Calculated properties

Crystal & Symmetry & System & Theory & Remark & Result \\
\hline
SrBi6O4(PO4)4 & P-1 & holes & HSE06+SOC & The holes are so heavy that they may hop rather than move in bands, which the calculation assumes & thermoelectric power at 900 K and a carrier density of 1e+18 cm⁻³ 816 uV/K; thermoelectric power at 900 K and a carrier density of 1e+19 cm⁻³ 618 uV/K; thermoelectric power at 900 K and a carrier density of 1e+20 cm⁻³ 420 uV/K; thermoelectric power at 900 K and a carrier density of 1e+21 cm⁻³ 222 uV/K \\
MnS2 & P-3m1 & - & r2SCAN+rVV10 & - & average on-site force constant of Mn 196 N/m; average on-site force constant of S 141 N/m \\
Ag2B2SeS3 & C2 & - & r²SCAN & - & powder SHG coefficient 17.8 pm/V; maximum SHG coefficient d for parallel pump and harmonic polarizations 30.7 pm/V; Miller's delta 0.067 pm/V \\
AlVAsO6 & P42nm & calculated at 600 K & r2SCAN+U & - & κph ∥ a 9.6 W/m·K; κL,b 9.6 W/m·K; LTC along the c-axis 11 W/m·K \\
TlCuZrSe3 & Cmcm & - & r²SCAN & - & Tl rms displacement from equilibrium along a, ⟨u_a²⟩^(1/2), at 298 K 0.150 Å; rms vibrational amplitude of Tl in the b direction at 298 K 0.164 Å; square root of the c-axis mean-square displacement (MSD) of Tl at 298 K 0.215 Å; Cu rms displacement from equilibrium along a, ⟨u_a²⟩^(1/2), at 298 K 0.132 Å; rms vibrational amplitude of Cu in the b direction at 298 K 0.133 Å; square root of the c-axis mean-square displacement (MSD) of Cu at 298 K 0.115 Å \\
Gd3BiO7 & Cmcm & - & r²SCAN & - & Gd rms displacement from equilibrium along a, ⟨u_a²⟩^(1/2), at 298 K 0.076 Å; rms vibrational amplitude of Gd in the b direction at 298 K 0.069 Å; square root of the c-axis mean-square displacement (MSD) of Gd at 298 K 0.069 Å; Bi rms displacement from equilibrium along a, ⟨u_a²⟩^(1/2), at 298 K 0.057 Å; rms vibrational amplitude of Bi in the b direction at 298 K 0.054 Å; square root of the c-axis mean-square displacement (MSD) of Bi at 298 K 0.053 Å \\
MgSb2Se4 & C2/m & - & r2SCAN+rVV10 & - & average phonon frequency of the Mg atoms 211 1/cm; average phonon frequency of the Sb atoms 108 1/cm; average phonon frequency of the Se atoms 128 1/cm \\
WCoP2 & P63/mmc & - & r²SCAN & - & average phonon frequency of the W atoms 157 1/cm; average phonon frequency of the Co atoms 207 1/cm; average phonon frequency of the P atoms 346 1/cm \\